Calculated properties

Calculations on a (100)-oriented surface of In3Rh7 in No. 11 with DFT-r2SCAN yield a surface energy γ of 1.54 J/m². Calculations on the (110) surface of antiperovskite Sc3InC in Pm-3m with r2SCAN+rVV10 yield a surface energy γ of 2.06 J/m². With DFT-r2SCAN, we obtain for a (100)-oriented surface of β-VTeO4 a surface energy γ of 0.35 J/m². Calculations on a (110)-oriented surface of B2 RhMg with r2SCAN+rVV10 yield a surface energy γ of 1.94 J/m². With DFT-r2SCAN, we obtain for a (311)-oriented surface of Ga2HgO4 in No. 227 (remark: may be polar) a surface energy γ of 1.10 J/m². Calculations on the (210) surface of ScCo2Ge in Fm-3m with DFT-r2SCAN yield a surface energy γ of 2.01 J/m². With DFT (LDA), we obtain for a (20-21)-oriented surface of TiS in No. 187 a surface energy γ of 2.04 J/m². Calculations on a (10-12)-oriented surface of SnTi2O6 in No. 162 with r2SCAN+U+rVV10 yield a surface energy γ of 1.29 J/m². With DFT-PBEsol, we obtain for a (150)-oriented surface of Al3Pd4La2 in No. 64 a surface energy γ of 1.27 J/m². With DFT-r2SCAN, we obtain for a (010)-oriented surface of RhLi3H4 in No. 63 a surface energy γ of 0.38 J/m². Calculations on the (001) surface of Ca8Zn7SnO16 in Cm with DFT-r2SCAN (remark: may be polar) yield a surface energy γ of 0.88 J/m². Calculations on a (012)-oriented surface of EuSbO4 in No. 14 with r2SCAN+rVV10 yield a surface energy γ of 1.37 J/m². Calculations on a (130)-oriented surface of RuC4O4 in No. 72 with r2SCAN+rVV10 yield a surface energy γ of 0.10 J/m². Calculations on a (20-3)-oriented surface of InB15As8P8 in No. 5 with DFT-r2SCAN yield a surface energy γ of 1.40 J/m². With DFT-r2SCAN, we obtain for a (201)-oriented surface of Zr8N5 in No. 12 a surface energy γ of 2.23 J/m². With DFT-r2SCAN, we obtain for a (211)-oriented surface of brownmillerite-type In2Sr2O5 a surface energy γ of 1.21 J/m². With DFT-r2SCAN, we obtain for a (110)-oriented surface of PdCa35N12Te18 in No. 1 a surface energy γ of 0.60 J/m². Calculations on a (100)-oriented surface of Rb3GeTe3 in No. 15 with r2SCAN+rVV10 yield a surface energy γ of 0.31 J/m². Calculations on the (101) surface of Ni3B in Pnma (no spin) with DFT-PBEsol yield a surface energy γ of 2.61 J/m². With DFT-r2SCAN, we obtain for a (111)-oriented surface of ScLa3O6 in No. 206 a surface energy γ of 0.69 J/m². Calculations on a (110)-oriented surface of PbCd7Be8Ge16P32 in No. 82 with DFT-r2SCAN yield a surface energy γ of 0.73 J/m². Calculations on a (10-1)-oriented surface of GaLi5Ge2O8 in No. 4 with DFT-r2SCAN yield a surface energy γ of 0.91 J/m². Calculations on a (02-21)-oriented surface of Zr5Sc2O13 in No. 146 with DFT-r2SCAN yield a surface energy γ of 1.38 J/m². Calculations on a (11-21)-oriented surface of GaIrTh in No. 189 with DFT-r2SCAN yield a surface energy γ of 1.38 J/m². Calculations on a (01-1)-oriented surface of Sn15CH64 in No. 1 with r2SCAN+rVV10 yield a surface energy γ of 0.08 J/m². Calculations on a (0001)-oriented surface of GaFe12Si3 in No. 166 with DFT-r2SCAN yield a surface energy γ of 2.21 J/m². Calculations on a (010)-oriented surface of ZrHf2N in No. 65 with DFT-r2SCAN yield a surface energy γ of 2.57 J/m². Calculations on a (021)-oriented surface of Co3Ge5Si in No. 12 with DFT-r2SCAN yield a surface energy γ of 1.10 J/m². With DFT-r2SCAN, we obtain for a (111)-oriented surface of CdAsP in No. 33 (remark: may be polar) a surface energy γ of 0.60 J/m². With DFT-r2SCAN, we obtain for the (11-1) surface of Sr2ErMoO6 in P21/c a surface energy γ of 1.14 J/m². With DFT-r2SCAN, we obtain for a (110)-oriented surface of Pb15CaTe16 in No. 229 a surface energy γ of 0.30 J/m². Calculations on a (310)-oriented surface of Ga2InHf2 in No. 127 with DFT-r2SCAN yield a surface energy γ of 1.34 J/m².